* rutile tin dioxide (#136), tin-site zinc next to an oxygen-site vacancy, charge +1, spin 1/2, about Cs symmetry, nucleus: Sn with 6 O at 2.01 to 2.08 Å, 4.72 Å from the atom with the most spin: PBEsol on HSE06 geometries (remark: the isotropic part lacks core polarization) isotropic ¹¹⁹Sn hyperfine coupling constant A_iso 28.2 MHz, ¹¹⁹Sn dipolar hyperfine coupling T (A∥ = a_iso + 2T) 0.35 MHz